Calculated properties

crystal & space group & system & method & deformation potential constant E_1 for electrons [eV] \\
\hline
Cu3Hg2Ga3Ge4Te16 & #81 & temperature: 600, bands: hse06, carriers: electrons, doping: 19 & strained cells' levels (r2SCAN, without spin-orbit coupling) & 1.1 \\